We ran r²SCAN on Mg2RhGa6 in P-3m1, #164 and found that its plasma frequency is 5.31 eV, its Fermi velocity v_F (rms) is 7.47 ×10⁵ m/s, its ρ_0λ product is 14.3 ×10⁻¹⁶ Ω m², its smallest intraband plasma frequency is 4.88 eV, its maximum plasma energy ħω_p is 5.52 eV and its figure of merit ρλ along the optimal transport axis is 13.7 ×10⁻¹⁶ Ω m².
We ran r²SCAN on Hf3Ti3Al2 in Pmmm, #47 and found that its plasma frequency is 2.63 eV, its Fermi velocity v_F (rms) is 2.34 ×10⁵ m/s, its ρ_0λ product is 18.2 ×10⁻¹⁶ Ω m², its smallest intraband plasma frequency is 2.43 eV, its maximum plasma energy ħω_p is 2.73 eV and its figure of merit ρλ along the optimal transport axis is 16.8 ×10⁻¹⁶ Ω m².